| Formula | Symmetry | Method | Result |
|---|---|---|---|
| Ag1 Al1 Cu2 | P$\bar{6}$m2 | DFT-PBEsol | energy of formation 0.0 eV per atom |
| Se2 V1 | P6$_{3}$mc | DFT-PBEsol | density of states within about 0.2 eV of the Fermi level 0.486 states/eV per atom; spin polarisation near the Fermi level 1.46 %; largest spin moment on one atom 1.069 μB |